reaction CH3OH* → CH3* + OH* on Mo(110) precovered with 1.1 PhMe per nm², 1.75 nm² cell by harmonic transition-state theory on r2SCAN+rVV10//rev-vdW-DF2 (remark: the same calculation in rev-vdW-DF2 missed its lab check on clean surfaces' barriers; any barrier to entering the layer is left out) → log10(sr) at 300 °C, with sr the reactive sticking coefficient without blocking by the layer -2.4
the reaction Ir(EtCp)(cod)* → Ir(cyclo[C(CHCH3)CHCHCHCH])(cod)* + H* on Ir(211) precovered with 7.7 NH per nm², 1.82 nm² cell, cod: 1,5-cyclooctadiene by harmonic transition-state theory on optB88-vdW//rev-vdW-DF2 (remark: the same calculation in rev-vdW-DF2 missed its lab check on clean surfaces' barriers; may be too fast, as any rise to the separated fragments isn't counted) → log10(sr) at 300 °C, with sr the reactive sticking coefficient without blocking by the layer -5.8
CH₃CH₂OH(ads) → CH₃CH₂O(ads) + H(ads) on Rh(111) at a CH₂CHCH₂ precoverage of 3.0 nm⁻², 1.01 nm² cell by harmonic transition-state theory on RPBE//rev-vdW-DF2 (remark: any barrier to entering the layer is left out) → log10(sr) at 300 °C, with sr the reactive sticking coefficient without blocking by the layer -13.9
reaction Ru(PhEt)(chd)* → Ru(PhEt)* + chd* on Ru(10-15) precovered with 5.9 O per nm², 1.69 nm² cell, PhEt: ethylbenzene, chd: 1,3-cyclohexadiene by harmonic transition-state theory on RPBE//rev-vdW-DF2 (remark: the barrier may be far too high, as the path may not begin at the reactant's lowest pose; the layer rearranges into a higher form than its reference, and a lower one may exist; the search may have missed a lower arrangement of the layer; only an estimate, as no saddle converged; may be too fast, as any rise to the separated fragments isn't counted) → log10(sr) at 300 °C, with sr the reactive sticking coefficient without blocking by the layer -8.5